Within ωB97M-V//ωB97X-D3(BJ), the gas-phase silylation SiH2Cl2 + SiH2Cl2 → SiHCl2SiHCl2 + H2 (remark: not checked against measurements) is found to have a ΔrH(298 K) of 21.7 kJ mol⁻¹, a Gibbs free energy change for the reaction at 100 °C and 1 bar of 37.9 kJ mol⁻¹, a Gibbs free energy change for the reaction at 200 °C and 1 bar of 42.6 kJ mol⁻¹, a Gibbs free energy change for the reaction at 300 °C and 1 bar of 47.0 kJ mol⁻¹ and a Gibbs free energy change for the reaction at 400 °C and 1 bar of 51.3 kJ mol⁻¹.